First-principles data

formula  space group  case  functional  remark  result
Ge3SnTi2O9  P4/mmm  -  DFT-PBE  -  hole effective mass m_h* harmonically averaged over directions 1.365 m0
tetragonal Ca1 O2 Sn1  P4mm  -  PBEsol+D3(BJ)  doubtful: it relaxed to a cell whose proportions differ from the given one's by over 8%  lowest optical-branch frequency at the BZ center (negative for an imaginary mode) 178.5 1/cm
orthorhombic Bi1 Cl2 Cu1 S1  Cmcm  under uniaxial strain of +1% in the [100] direction  PBE+D3(BJ)  -  strain energy 0.206 meV/atom; uniaxial stress (+ tensile, − compressive) 0.382 GPa
w-BN  -  under uniaxial strain of -1.2% in the [1-100] direction  DFT-PBEsol  -  hole effective mass m_h* harmonically averaged over directions 0.686 m0